With HSE06, we obtain for Y2AsO2 (I4/mmm, #139) a mean density of states in a window of roughly ±0.2 eV centred on EF of 0.130 states/eV per atom, a VRH shear modulus G of 27.73 GPa, an aggregate Young's modulus Y (VRH) of 74.74 GPa, a C11 of 144.5 GPa, a C12 of 87.65 GPa and a C13 of 34.18 GPa.
Calculations on Cs2AgAs (Cmcm, #63) (+3% biaxial strain in the (001) plane) with PBEsol (remark: doubtful) yield an ε(0) of 13.5.